DFT results

| Compound | Case | Functional | Remark | Initial-state part of the O 1s shift (relative to the substrate's own line) [eV] |
|---|---|---|---|---|
| α-cristobalite SiO2(101) with 4.9 single silanols per nm² | O atom (in C7H9MgO3; bonded to 2 O) of the adsorbed product of the step O-Mg(EtCp)* + O3 → O-Mg(EtCpO3)* (earlier: Mg(EtCp)2 binds at O-H and loses EtCp as EtCpH), coverage 0.61 per nm² | r2SCAN ΔSCF on r2SCAN+rVV10 geometries | its lab check passed, but had no case like this; the product may have lower forms | 1.69 |